1. USn2F8 (space group C2/m): r²SCAN+rVV10 shifted to the HSE06 gap long-wavelength refractive index 1.75, clamped-ion dielectric permittivity ε(∞) 3.05, RI at 589 nm 1.77, long-wavelength birefringence 0.025, birefringence at a wavelength of 589 nm 0.029, Abbe coefficient 45